DFT results

* bixbyite In2O3 (Ia-3), Mo on In's site next to N on O's site, charge +2, on the In site with 6 O at 2.13 to 2.23 Å: DFT (r2SCAN) (remark: such values missed their lab check, which had only other elements) In 3d initial-state CLS (binding-energy scale, perfect-crystal reference) of one atom at a distance of 2.8 Å from the defect centre 0.83 eV, initial-state In 3d ΔBE referenced to the defect-free host (1 atom, distance to defect center 3.0 Å, algebraic minimum over 2 nonequivalent sites at that distance) 0.68 eV, initial-state In 3d core-level binding energy shift relative to the pristine crystal for an atom 3.0 Å from the defect center (higher value of 2 inequivalent site types at that distance) 0.76 eV, In 3d initial-state CLS (binding-energy scale, perfect-crystal reference) of one atom at a distance of 3.7 Å from the defect centre 0.84 eV, In 3d initial-state CLS (binding-energy scale, perfect-crystal reference) of one atom at a distance of 3.9 Å from the defect centre 0.80 eV, In 3d initial-state CLS (binding-energy scale, perfect-crystal reference) of one atom at a distance of 4.3 Å from the defect centre 0.78 eV